Simulation summary

formula	space group	case	functional	remark	result
hydroxylated monoclinic ZrO₂(-111) with 4.5 bridging OH/nm²	-	reaction O-H* + (O)2Zr(NMe2)2* → (O)3Zr(NMe2)* + HNMe2 (later ligand exchange; following O-H* + Zr(NMe2)4 → O-Zr(NMe2)3* + HNMe2 and then O-H* + O-Zr(NMe2)3* → (O)2Zr(NMe2)2* + HNMe2; the grafted Zr is bonded to four O of the surface), A = 1.33 nm² per surface cell	RPBE//r2SCAN+rVV10	r2SCAN+rVV10 missed its lab check on barriers; may be largely strain	activation energy referenced to an intermediate 0.77 eV; ΔE‡_rev (adsorbed products) 0.59 eV; ΔE‡_overall, largest rise from any state to a subsequent one, desorption step included 1.09 eV
bixbyite In₂O₃	Ia-3	Mg_In defect, charge +1, spin 1, on the In site with 6 O at a mean 2.19 Å, about C1 symmetry, nucleus: In with 6 O at 2.12 to 2.32 Å, 4.28 Å from the atom with the most spin	PBEsol on HSE06 geometries	a lower, rearranged state exists	quadrupolar coupling constant CQ of ¹¹⁵In -111 MHz; local spin population from Voronoi analysis 0.003 electrons
AlAs	F-43m	in tension along [100], other stresses relaxed	r2SCAN	-	volumetric strain at a tensile strain of 30% 17.6 %; volumetric strain at a tensile strain of 32.5% 19.1 %; volumetric strain at a tensile strain of 35% 19.8 %; volumetric strain at a tensile strain of 37.5% 19.8 %
bond scission in CH₂C* to give CH₂* and a carbon adatom on the Si-terminated IrSi(011) facet (axes ordered b < a < c)	-	-	harmonic transition-state theory on rev-vdW-DF2	this method missed its lab check on barriers; the barrier may be too low, as DFT didn't follow the whole path	base-10 logarithm of the forward reaction rate constant in s⁻¹ at 200 °C -7.6; base-10 logarithm of the forward reaction rate constant in s⁻¹ at 300 °C -4.0; base-10 logarithm of the forward reaction rate constant in s⁻¹ at 400 °C -1.4; log₁₀(k_−1/s⁻¹), reverse step, per site with θ = 1 for each reacting adsorbate, T = 300 °C 5.5
gas-phase dissociative electron attachment e⁻ + SiH3(OEt) → SiH3 + OEt⁻	-	-	CCSD(T)//ωB97X-D3(BJ)	not checked against measurements	0 K thermochemical threshold energy 3.08 eV
acac* + CH₃CH₂OH* → Hacac* + CH₃CH₂O* on Rh(111)	-	Hacac: acetylacetone (enol), acac: acetylacetonate	harmonic transition-state theory on RPBE//rev-vdW-DF2	a lower minimum lies just before the saddle	base-10 logarithm of the per-site forward rate constant in s⁻¹ at 200 °C and unit coverages 9.6; base-10 logarithm of the per-site forward rate constant in s⁻¹ at 300 °C and unit coverages 10.0; base-10 logarithm of the per-site forward rate constant in s⁻¹ at 400 °C and unit coverages 10.3
indium gallium zinc oxide (InGaZnO₄)	P2/m	Si_Ga-Li_Zn associate, ordered rows of gallium and zinc, defect charge 0	r2SCAN	such values missed their lab check	initial-state O 1s BE shift vs. pristine bulk (one atom, 3.1 Å from defect center) -0.45 eV; initial-state O 1s BE shift vs. pristine bulk (one atom, 3.2 Å from defect center) 0.17 eV; initial-state O 1s BE shift vs. pristine bulk (one atom, 3.5 Å from defect center) -0.60 eV
wurtzite ZnO	P63mc	P on O's site, neutral, 1 unpaired electron, averaged over directions	PBEsol (partly with r2SCAN force constants) + T-matrix and Boltzmann transport	the same calculation in r2SCAN missed its lab check; leaves out scattering by the defect's spin or reorientation; the change in the bonds probably reaches beyond the atoms calculated; sensitive to a small gap between the defect's levels	lattice thermal conductivity at 300 K for a defect concentration of 1 × 10¹⁷ cm⁻³ 46.3 W/(m·K); lattice thermal conductivity at 300 K for a defect concentration of 1 × 10¹⁸ cm⁻³ 45.9 W/(m·K); κph (T = 300 K, n_def = 1 × 10¹⁹ cm⁻³) 42.1 W/(m·K); κL at 300 K with 1 × 10²⁰ defects/cm³ 28.1 W/(m·K); lattice part of the thermal conductivity at 300 K with 1 × 10²¹ defects per cm³ 10.9 W/(m·K)
the aqueous cleavage of the Si-C bond of Si(OH)3-CH2Cl (a cluster model of a low-k film, as made or after a plasma) by F⁻	-	3 further explicit waters, etchant at 1 mol/L, associative path	ωB97M-V/SMD//B3LYP-D4	this method missed its lab check	contribution of the gas-phase electronic energy to Δ‡G at T = 25 °C -52.8 kJ/mol; continuum solvation component of the Gibbs free energy barrier at 25 °C 109.8 kJ/mol; ZPE correction to the activation free energy at 25 °C 8.8 kJ/mol; thermal enthalpy term ΔH‡_therm of the Gibbs energy of activation at 25 °C -3.9 kJ/mol; activation entropy term −TΔS‡ at 25 °C 62.7 kJ/mol
4H-SiC	P63mc	Au migration by the interstitial mechanism, path: the lowest for long-range travel within one plane, charge -1	PBEsol	not checked against measurements	diffusion barrier 1.53 eV
wz-GaN:Mg,Si with 16.7% Mg and 16.7% Si as percentages of all cation sites	-	(0001) film, in-plane biaxial strain -2%, a single quasi-random Ga₃₂Mg₈Si₈N₄₈ configuration	r2SCAN+rVV10	-	mean Z* of N normal to the c axis -2.57 e; mean Born effective charge of nitrogen parallel to the c axis -2.71 e
SiMe2Cl2 adsorbed on bare α-Al2O3(0001)	-	coverage 0.73 per nm², intact	HSE06-D3//r2SCAN+rVV10	not checked against measurements; at best metastable, as a reacted form is lower in r2SCAN+rVV10	adsorption energy E_ads (negative = exothermic) -1.27 eV
SiF₂(ads) on Si₀.₅Ge₀.₅(100)-(2×1)-H, with two H per dimer, one on each atom	-	non-dissociative adsorption, θ = 0.82 nm⁻²	r2SCAN+rVV10	not checked against measurements; one random arrangement of the alloy; at best metastable, as a reacted form is lower in r2SCAN+rVV10	adsorption energy E_ads (negative = exothermic) -0.48 eV
Mo/Si-terminated A15 Mo3Si(100) roughened by 0.5 monolayer of its own atoms on random lattice sites	-	configurational average (2 samples), supercell area A = 95 Å²	PBEsol + Boltzmann transport	the same calculation in r2SCAN missed its lab check on pure metals	fraction of drift momentum lost in surface scattering, 1 - p (0 if specular) 0.830; Δρ·d per surface, thick-film limit, averaged over current directions 16.47 μΩ cm nm; thickness times the resistivity added by one surface of a thick film, for current along whichever of two perpendicular surface axes is less resistive 16.17 μΩ cm nm; excess resistivity–thickness product per surface of a thick film for transport along the more resistive of two orthogonal surface directions 16.77 μΩ cm nm
decomposition of adsorbed Hf(NH₂)Cl₄ to adsorbed HfCl₄ and adsorbed NH₂ on Hf/N-terminated HfN(100)	-	-	harmonic transition-state theory on RPBE//rev-vdW-DF2	the program warned about an electronic state	base-10 logarithm of the forward reaction rate constant in s⁻¹ at 200 °C 0.7; base-10 logarithm of the forward reaction rate constant in s⁻¹ at 300 °C 2.8; base-10 logarithm of the forward reaction rate constant in s⁻¹ at 400 °C 4.3; log₁₀(k_−1/s⁻¹), reverse step, per site with θ = 1 for each reacting adsorbate, T = 300 °C 6.9
pristine W(110)	-	reaction [C5H14NSi]* + HfCp2Cl2 → Cl* + [C5H14NSi]Hf(C5H5)2Cl* (HfCp2Cl2 = dichlorobis(cyclopentadienyl)hafnium) at a full inhibitor layer of (dimethylamino)trimethylsilane (bound by SiMe3(NMe2) → SiC5H14N* + ½ H2; 2.0 per nm²), cell footprint 1.48 nm², gas pressure set to 10 Pa	transition-state theory on optB88-vdW//r2SCAN+rVV10	not checked against measurements; the product can fall back, so it assumes a further step that takes 1 s; the top may be a constrained point on the way into the layer; with estimated vibrations	base-10 logarithm of the per-site net rate in s⁻¹ at 150 °C, assuming no competing reactions -15.9; base-10 logarithm of the per-site net rate in s⁻¹ at 250 °C, assuming no competing reactions -15.7; base-10 logarithm of the per-site net rate in s⁻¹ at 350 °C, assuming no competing reactions -15.6
aluminum nitride (AlN)	-	C_N defect, net charge -1 e	r2SCAN	-	on-site IFC of C (softest axis) 24.2 eV/Å²; on-site force constant of C along the intermediate principal axis 27.2 eV/Å²; maximum principal value of the onsite force-constant tensor Φii of the carbon atom 27.3 eV/Å²
amorphous SiO₂ with 4.1 OH/nm²	-	reaction O-H* + SiH(NMe2)3 → O-SiH(NMe2)2* + HNMe2 (SiH(NMe2)3 = tris(dimethylamino)silane) at a full inhibitor layer of (dimethylamino)trimethylsilane (bound by SiMe3(NMe2) + H* → SiC3H9* + C2H7N; 2.8 per nm²), cell footprint 1.45 nm², gas pressure set to 10 Pa	transition-state theory on HSE06-D3(BJ)//r2SCAN+rVV10	not checked against measurements; a higher saddle may lie on the way; an unconfirmed saddle; one patch of a glass that a learned potential made; the by-product is still bonded; the slab has a lower form; with estimated vibrations	base-10 logarithm of the reverse rate coefficient in s⁻¹ at 250 °C 7.2
gas-phase addition MoO2(acac)2 + HCl → MoO(acac)2(OH)Cl	-	acac: acetylacetonate	transition-state theory with Eckart tunneling on ωB97M-V//ωB97X-D3(BJ)	not checked against measurements; part of the path wasn't followed, so the barrier may be higher; may be far slower at low pressure	log10 of the bimolecular rate constant in cm³/(molecule·s) at 100 °C (high-pressure limit) -24.9; log10 of the bimolecular rate constant in cm³/(molecule·s) at 200 °C (high-pressure limit) -22.6; log10 of the bimolecular rate constant in cm³/(molecule·s) at 300 °C (high-pressure limit) -21.1; log10 of the bimolecular rate constant in cm³/(molecule·s) at 400 °C (high-pressure limit) -20.1
NiCl adsorbed on the Al/Ni-terminated NiAl(110) surface	-	-	rev-vdW-DF2	this method missed its lab check	formation energy relative to Ni(s), HCl(g) and H₂(g) -0.48 eV
HfO2	-	recoiling Hf atom, monoclinic baddeleyite structure, axes a < b < c, β = 99°, bonded to 7 O, 192-atom cell at 0 K, kicked about 3° off [100], 33° from pointing at a bonded neighbour, on a line that passes 1.1 Å from the O atom 1.7 Å ahead, one trajectory after a recoil of 14.3 eV	RPBE on r2SCAN geometries	not checked against measurements; may be off, as a trajectory didn't conserve energy well	maximum potential energy along the trajectory relative to the perfect crystal 10.80 eV
CH₃C(O)CHCCHC* + O* → CH₂C(O)CHCCHC* + OH* on Ru(0001)	-	-	optB88-vdW//rev-vdW-DF2	the same calculation in rev-vdW-DF2 missed its lab check; the barrier may be too low, as DFT didn't follow the whole path	activation energy relative to the separately adsorbed reactants 1.55 eV
fcc Cu Σ5 (001) twist grain boundary containing Ti	-	areal solute density 1/0.64 nm⁻²	r2SCAN	only its sign was checked against measurements	Rice-Wang embrittlement energy per solute atom, signed negative for embrittlers and positive for cohesion enhancers, solute at its lowest-energy site on either fracture surface 0.19 eV; solute-induced change in work of separation, with the solute at its most stable site on either fracture surface 0.05 J/m2
tantalum molybdenum boride (TaMo₂B₂)	P4/mbm	r2SCAN-optimized geometry	LAK + Boltzmann transport with a constant mean free path	the same calculation in r2SCAN missed its lab check	apparent charge-carrier density from the modulus of the mean Hall constant at 295 K 2.97 ×10²² cm⁻³; Hall mobility per nanometre of carrier mean free path (T = 295 K) 2.02 cm2/V·s